DFT results

* Sn at the Σ13(510)[001] symmetric tilt GB in bcc Mo, dopant on Mo site, 1.32 dopant atoms/nm²: r2SCAN meta-GGA nearest-neighbor Sn-Mo distance (shortest) 2.99 Å, Q_Bader of solute Sn -0.19 e, normal expansion relative to the clean grain boundary 0.08 Å